Pt₂Zr₂Sc [No. 127]
functional: r2SCAN meta-GGA
nearest-neighbour Zr–Pt distance: 2.75 Å
nearest-neighbour Sc–Pt distance: 2.96 Å

Ba2Rh3Sn [R-3m]
functional: r2SCAN meta-GGA
nearest-neighbour Rh–Sn distance: 2.74 Å
nearest-neighbour Ba–Rh distance: 3.10 Å

Hf3PdCu2Al3 [P-62m]
functional: r2SCAN meta-GGA
nearest-neighbour Cu–Al distance: 2.49 Å
nearest-neighbour Pd–Al distance: 2.59 Å
nearest-neighbour Hf–Pd distance: 2.76 Å

Al₆Rh₅ [No. 71]
functional: r2SCAN meta-GGA
nearest-neighbour Rh–Al distance: 2.54 Å

Ba8Au3In2 [Cmmm]
functional: r2SCAN meta-GGA
nearest-neighbour Ba–Au distance: 3.44 Å
nearest-neighbour Ba–In distance: 3.52 Å

C₁₄H₁₂CoF₂O₆ [No. 14]
functional: r2SCAN+rVV10
nearest-neighbour H–O distance: 0.98 Å
nearest-neighbour H–C distance: 1.08 Å
nearest-neighbour C–O distance: 1.25 Å
nearest-neighbour C–F distance: 1.35 Å
distance between nearest carbon atoms: 1.38 Å
nearest-neighbour Co–O distance: 2.04 Å

K2Rh2NpS6 [C2/m]
functional: r2SCAN meta-GGA
nearest-neighbour Rh–S distance: 2.41 Å
nearest-neighbour Np–S distance: 2.68 Å
nearest-neighbour K–S distance: 3.12 Å

HfAg₃RbSe₄ [No. 215]
functional: r2SCAN+rVV10
nearest-neighbour Hf–Se distance: 2.50 Å
nearest-neighbour Ag–Se distance: 2.73 Å
nearest-neighbour Rb–Se distance: 3.14 Å